Simulation summary

## reaction CCC* → C2* + C* on the Si-terminated tetragonal WSi2(112) surface
r2SCAN+rVV10//rev-vdW-DF2 results
remark: the same calculation in rev-vdW-DF2 missed its lab check; the surface itself rearranges
reaction barrier measured from the adsorbed reactant: 2.10 eV

## cleavage of iodine from surface-bound SiIN(CH3)2, with SiN(CH3)2 and I both staying adsorbed, on TaSi2(10-12) terminated by silicon
rev-vdW-DF2 results
remark: this method missed its lab check
reaction barrier measured from the adsorbed reactant: 0.51 eV